Calculated properties

According to r²SCAN, Pd$_{12}$Cu$_{6}$Sn in R-3 has a G of 47 GPa and a Young's modulus of 130 GPa. According to r2SCAN+rVV10, Ta$_{2}$Se$_{3}$ in P2$_{1}$/m has a G of 52 GPa and a Young's modulus of 130 GPa. According to r²SCAN, La$_{2}$MnN$_{3}$ in P1 has a G of 61 GPa and a Young's modulus of 158 GPa. At the r²SCAN level, Ba$_{3}$PbTa$_{2}$O$_{9}$ in P-3m1 shows a G of 49 GPa and a Young's modulus of 128 GPa. According to r²SCAN, HfRh$_{3}$B in Pm-3m has a G of 111 GPa and a Young's modulus of 289 GPa. At the GGA-PBEsol level, LaFe2Si2 in I4/mmm shows a G of 77 GPa and a Young's modulus of 192 GPa. At the r²SCAN level, LaCu$_{2}$Al$_{3}$ in P6/mmm shows a G of 65 GPa and a Young's modulus of 160 GPa. According to r²SCAN, Sc6N5H in C2/m has a G of 135 GPa and a Young's modulus of 322 GPa. At the r²SCAN level, L10 PtZn in P4/mmm shows a G of 72 GPa and a Young's modulus of 193 GPa. According to r²SCAN, TaPd$_{2}$ in Immm has a G of 78 GPa and a Young's modulus of 209 GPa. At the r²SCAN level, NaScSi2O6 in C2/c shows a G of 64 GPa and a Young's modulus of 162 GPa. According to r²SCAN, Y$_{4}$MgPd in F-43m has a G of 21 GPa and a Young's modulus of 55 GPa. At the GGA-PBEsol level, YZr$_{5}$N$_{4}$ in C2/m shows a G of 101 GPa and a Young's modulus of 256 GPa. According to r2SCAN+rVV10, Ti$_{3}$NiZn$_{2}$ in P4mm has a G of 68 GPa and a Young's modulus of 176 GPa. At the r2SCAN+D4 level, Ta$_{2}$NbSe$_{2}$S$_{4}$ in Cm shows a G of 27 GPa and a Young's modulus of 67 GPa. At the r2SCAN+rVV10 level, orthorhombic Cu$_{2}$ZnSiS$_{4}$ shows a G of 38 GPa and a Young's modulus of 100 GPa. According to r²SCAN, ScMg$_{2}$Rh$_{3}$ in P-3m1 has a G of 65 GPa and a Young's modulus of 168 GPa. At the GGA-PBEsol level, TaO in Pm-3m shows a G of 180 GPa and a Young's modulus of 447 GPa. According to r²SCAN, Tb$_{3}$Ni$_{6}$Ge$_{2}$ in Im-3m has a G of 68 GPa and a Young's modulus of 173 GPa. At the r²SCAN level, PdSnSe in P213 shows a G of 42 GPa and a Young's modulus of 110 GPa. At the r²SCAN level, Nb$_{2}$Be$_{17}$ in R-3m shows a G of 162 GPa and a Young's modulus of 354 GPa. Experiment gives it a shear modulus of 143 GPa (hR19) and a Young's modulus of 296.3 GPa (rhombohedral). According to r²SCAN, Zr5Ti7O24 in Pc has a G of 70 GPa and a Young's modulus of 186 GPa. At the r²SCAN level, Sr$_{3}$Ga$_{2}$O$_{6}$ in P2$_{1}$/c shows a G of 35 GPa and a Young's modulus of 90 GPa. According to r²SCAN, CuTa$_{3}$O$_{8}$ in P2$_{1}$/c has a G of 59 GPa and a Young's modulus of 157 GPa.